monoclinic CdZn(OH)₄ [Cc, No. 9] by HSE06 => calculated bandgap 3.83 eV
trigonal lithium lanthanum oxide (LiLaO₂) [P3m1, No. 156] by r2SCAN => calculated bandgap 4.72 eV
hexagonal MnOs intermetallic [P6₃/mmc, No. 194] by r2SCAN => volume 13.6 Å³ per atom
Ti4VMn6Co [R-3m] by r2SCAN => volume 14.3 Å³ per atom